Calculations on orthorhombic Pb2Cs2I3Br3 (Pmm2, No. 25) with SevenNet-l3i5 (machine-learned potential) yield an atomic volume of 48.1 Å³/atom.